Calculated properties

| compound | space group | system | functional | remark | result | experiment |
|---|---|---|---|---|---|---|
| GeHf4Si2Zn | P-6m2, #187 | - | r²SCAN | - | crystal density 9.552 g/cm^3; average nearest-neighbor distance ⟨d_NN⟩ 2.672 Å; cell length a 3.671 Å; unit cell dimension c 13.53 Å; average distance from the Si site to its 6 nearest neighbors 2.633 Å | - |
| MnO6Sr2U | Fm-3m, #225 | - | GGA-PBEsol | - | crystal density 6.843 g/cm^3; average nearest-neighbor distance ⟨d_NN⟩ 2.183 Å; cell length a 8.181 Å; average distance from the Mn site to its 6 nearest neighbors 1.992 Å | MnO6Sr2U (distorted perovskite, P21/c): density = 6.6 g/cm³ (from lattice constant, X-ray) |
| CuIrO3 | C2/m, #12 | - | r²SCAN | - | crystal density 8.901 g/cm^3; average nearest-neighbor distance ⟨d_NN⟩ 1.935 Å; cell length a 5.341 Å; unit-cell parameter b 8.349 Å; unit cell dimension c 5.674 Å; β angle of the conventional unit cell 116.4 deg | - |
| Au2LaLuO6 | R32, #155 | - | r²SCAN | - | crystal density 10.01 g/cm^3; average nearest-neighbor distance ⟨d_NN⟩ 2.167 Å; cell length a 5.903 Å; unit cell dimension c 13.25 Å; average distance from the Au site to its 6 nearest neighbors 2.146 Å | - |
| Au2BaP2 | I4/mmm, #139 | - | r²SCAN | - | crystal density 9.267 g/cm^3; average nearest-neighbor distance ⟨d_NN⟩ 2.648 Å; cell length a 4.648 Å; average distance from the Au site to its 4 nearest neighbors 2.681 Å | - |
| xenon | Fm-3m, #225 | - | HSE06+D3 | - | crystal density 3.030 g/cm^3; average nearest-neighbor distance ⟨d_NN⟩ 4.669 Å; cell length a 6.603 Å; minimum nearest-neighbour distance for Xe 4.669 Å | a = 6.25 Å (fcc); Xe (ccp, Fm-3m): density = 3.66 g/cm³ (58 K) |
| Co2Fe2Ga2NiPt | P-4m2, #115 | - | GGA-PBEsol | - | crystal density 10.83 g/cm^3; average nearest-neighbor distance ⟨d_NN⟩ 2.501 Å; cell length a 3.759 Å; unit cell dimension c 6.759 Å; average distance from the Pt site to its 12 nearest neighbors 2.607 Å | - |
| Al4As2GaP3 | Cm, #8 | - | GGA-PBEsol | - | crystal density 3.273 g/cm^3; average nearest-neighbor distance ⟨d_NN⟩ 2.382 Å; cell length a 20.38 Å; unit-cell parameter b 3.924 Å; unit cell dimension c 5.542 Å; β angle of the conventional unit cell 105.8 deg | - |
| Fe5Co2Ni | P42/mmc | - | GGA-PBEsol | - | crystal density 8.578 g/cm^3; average nearest-neighbor distance ⟨d_NN⟩ 2.424 Å; cell length a 5.591 Å; unit cell dimension c 5.646 Å | - |
| AgNCO | Pm | - | r2SCAN+D3(BJ) | - | crystal density 4.591 g/cm^3; average nearest-neighbor distance ⟨d_NN⟩ 1.454 Å | - |
| Pb2S6Sn3Zn | C2/m, #12 | - | GGA-PBEsol | - | crystal density 6.106 g/cm^3; average nearest-neighbor distance ⟨d_NN⟩ 2.621 Å; cell length a 17.83 Å; unit-cell parameter b 4.069 Å; unit cell dimension c 8.132 Å; β angle of the conventional unit cell 108.6 deg | - |
| C3Ti2W2 | R3m, #160 | - | GGA-PBEsol | - | crystal density 10.68 g/cm^3; average nearest-neighbor distance ⟨d_NN⟩ 2.113 Å; cell length a 3.022 Å; unit cell dimension c 29.47 Å; mean distance between the W site and its first-shell neighbors 2.131 Å | - |
| O8Sr2W3 | C2/m, #12 | - | r²SCAN | - | crystal density 8.167 g/cm^3; average nearest-neighbor distance ⟨d_NN⟩ 2.086 Å; cell length a 12.33 Å; unit-cell parameter b 5.864 Å; unit cell dimension c 4.958 Å; β angle of the conventional unit cell 104.1 deg | - |
| N2O3VZr4 | R-3m, #166 | - | GGA-PBEsol | - | crystal density 7.258 g/cm^3; average nearest-neighbor distance ⟨d_NN⟩ 2.203 Å; cell length a 3.208 Å; unit cell dimension c 37.89 Å; average distance from the O site to its 6 nearest neighbors 2.254 Å | - |
| FeMnTi2 | P4/mmm, #123 | P4/mmm order with 67% unlike pairs | GGA-PBEsol | - | crystal density 6.849 g/cm^3; average nearest-neighbor distance ⟨d_NN⟩ 2.533 Å | - |
| Ir5Sn2 | P4/mmm, #123 | - | GGA-PBEsol | - | crystal density 16.89 g/cm^3; average nearest-neighbor distance ⟨d_NN⟩ 2.731 Å; cell length a 3.947 Å; unit cell dimension c 7.564 Å; mean distance between the Ir site and its first-shell neighbors 2.754 Å | - |
| AlCoTi3W | Amm2, #38 | - | r²SCAN | - | crystal density 7.477 g/cm^3; average nearest-neighbor distance ⟨d_NN⟩ 2.659 Å; cell length a 6.154 Å; unit-cell parameter b 4.472 Å; unit cell dimension c 13.34 Å; mean distance between the W site and its first-shell neighbors 2.800 Å | - |
| Co2Ge4NiRu | Pm, #6 | - | GGA-PBEsol | - | crystal density 8.856 g/cm^3; average nearest-neighbor distance ⟨d_NN⟩ 2.362 Å; cell length a 5.606 Å; unit-cell parameter b 3.092 Å; unit cell dimension c 6.145 Å; β angle of the conventional unit cell 90.15 deg | - |
| Co5Si3 | Cmmm, #65 | - | GGA-PBEsol | - | crystal density 7.672 g/cm^3; average nearest-neighbor distance ⟨d_NN⟩ 2.326 Å; cell length a 6.308 Å; unit-cell parameter b 7.255 Å; unit cell dimension c 3.584 Å; mean distance between the Si site and its first-shell neighbors 2.381 Å | - |
| Sb2Ga2SSe5 | Cm | - | rev-vdW-DF2 | - | crystal density 5.476 g/cm^3; average nearest-neighbor distance ⟨d_NN⟩ 2.622 Å; cell length a 19.72 Å; unit-cell parameter b 3.783 Å; unit cell dimension c 6.898 Å; β angle of the conventional unit cell 107.4 deg | - |
| YBiS | P4/nmm | - | GGA-PBEsol | - | crystal density 7.387 g/cm^3; average nearest-neighbor distance ⟨d_NN⟩ 2.764 Å; cell length a 4.158 Å; unit cell dimension c 8.579 Å; average distance from the Bi site to its 2 nearest neighbors 2.940 Å | - |
| HfInRhRu | P-43m, #215 | - | r²SCAN | - | crystal density 12.51 g/cm^3; average nearest-neighbor distance ⟨d_NN⟩ 2.764 Å; cell length a 6.415 Å | - |
| Ag2CoSiTe4 | I-4 | - | HSE | not the ground state | crystal density 5.669 g/cm^3; average nearest-neighbor distance ⟨d_NN⟩ 2.610 Å; cell length a 6.316 Å; unit cell dimension c 11.94 Å; average distance from the Co site to its 4 nearest neighbors 2.628 Å | - |
| Cd2Mg2S2SeTe | Amm2, #38 | - | r²SCAN | - | crystal density 4.148 g/cm^3; average nearest-neighbor distance ⟨d_NN⟩ 2.543 Å; cell length a 4.282 Å; unit-cell parameter b 8.518 Å; unit cell dimension c 11.95 Å; average distance from the Mg site to its 4 nearest neighbors 2.570 Å | - |